First-principles data

Q: What does r2SCAN (our DFT code, on VASP's structure) give for Ga substituting for Si in the film (site 1, 2 Ge and 2 Si neighbors) of the amorphous Ti$_{0.50}$(Si,Ge)0.50/Si$_{0.5}$Ge$_{0.5}$ contact (sample 11)?
A: The E$_{seg}$ relative to the bulk is -0.578 eV and the electron injection barrier shift is 0.138 eV.

Task: estimate the PET-MAD (a learned potential, unrelaxed) result for S in a void of the film (site 3, with 3 Ti and 2 Si as neighbours) at a contact of amorphous Ti0.62(Si,Ge)0.38 on Si0.5Ge0.5, sample 4.
Answer: E$_{seg}$ relative to the bulk -0.563 eV